First-principles data

trirutile Bi2MgO6 by r²SCAN -> density 7.81 g/cm³, energy above competing phases 14 meV/atom, cohesive energy 3.98 eV/atom
LiOH (space group P4/nmm) by r²SCAN -> density 1.51 g/cm³, energy above competing phases -74 meV/atom, cohesive energy 3.89 eV/atom [observed: density 1430 kg/m³, or 1.43 g/cm³, cohesive energy 1111.1 kJ/mol (298 K)]